Formula & Case & Theory & Remark & Minimum Al–O bond length [Å] & Longest Al-O bond distance [Å] & Length of the Al–Cl bond [Å] & Al(surface)-N(adsorbate) bond distance [Å] \\
\hline
chlorinated α-Al2O3(0001), with 5.1 terminal Cl and 5.1 bridging OH per nm² & surface Al atom (bonded to 3 O and Cl, and to N of the adsorbate; 1.9 Å below the adsorbate-free surface's top heavy atom) beside the adsorbed product of the step O-H* + SiH2(NEt2)2 → O-SiH2(NEt2)* + HNEt2, coverage 0.73 per nm² & r2SCAN+rVV10 & the product may have lower forms & 1.77 & 2.04 & 2.30 & 1.99 \\